- monoclinic BiGeF7 (P21, monoclinic): r2SCAN Fröhlich α (electrons) 5.34, stabilisation energy of the electron polaron 269 meV, Frohlich coupling strength for holes 6.56, mean energy of the longitudinal polar phonons 46 meV